SiMe3(NHSiMe3) adsorbed on bare β-Mo2N(001), coverage 0.69 per nm², reacted: split into Si2C5H16N (on Mo) and CH3 (on Mo), 1 Si-C bond opened by r²SCAN+rVV10 (remark: this method missed its lab check; the surface is metastable, as it has a lower form; other products may be lower) => energy change on reactive adsorption of the gas-phase molecule (negative if exothermic) -1.95 eV
OH-terminated amorphous Al2O3 (7.2 OH nm⁻²), reaction Mo(CO)6 → Mo(CO)5* + CO at a full inhibitor layer of ethanol (bound by EtOH + OH* → C2H5O* + H2O; 5.4 per nm²), 1.11 nm² surface unit cell by r²SCAN+rVV10 (remark: a surface atom is drawn up, over an unknown barrier; an unconfirmed saddle; one patch of a glass that a learned potential made; the slab has a lower form) => reacting Mo–O bond distance at the saddle point 2.82 Å, reacting Mo–C bond distance at the saddle point 3.08 Å
elementary step SiH4* + * → SiH3* + H* on Ru(10-11) by harmonic transition-state theory on rev-vdW-DF2 (remark: this method missed its lab check on barriers; a stray imaginary mode, so a lower structure may lie near; it probably has a faster way to split; no saddle was found on the path; further bonds break past the saddle) => 300 °C reverse rate constant per site at unit coverages, log10(k/s⁻¹) 5.2, log10 of the fraction of gas-phase collisions with the surface that lead to reaction at 300 °C 0.0
Si(100)-(2×1), with one Cl on each dimer atom, surface Cl atom (bonded to Si, and to Al of the adsorbate; 0.1 Å below the adsorbate-free surface's top heavy atom) beside intact adsorbed AlCl3, coverage 0.85 per nm² by r²SCAN+rVV10 => Cl-Si bond distance 2.13 Å, d(Cl–Al_ads) 2.56 Å